{"compound": "12R-Rb2LiFeF6", "space_group": "R-3m", "method": "r2SCAN+U", "lowest optical vibration at Γ in either order [cm⁻¹]": 56, "spin-phonon shift at Γ [cm⁻¹]": 0}